Calculated properties

We ran PBE+U on CdZnVO4 (cadmium zinc vanadium oxide) in No. 95 and found that its largest spin moment on one atom is 1.020 μB.

We ran PBE on Mn2GaSn2 intermetallic in No. 64 and found that its largest spin moment on one atom is 2.620 μB.